DFT results

Compound  Method  dTS(C-Si), breaking bond [Å]  ν_imag of the transition state (magnitude, slab frozen) [cm-1]  q_ads(TS), net Bader charge [e]  ZPE difference between transition state and initial state [eV]
SiBr2CH3(ads) → CH3(ads) + SiBr2(ads) on Mo/Si-terminated t-MoSi2(110)  rev-vdW-DF2  2.40  148  -0.66  -0.06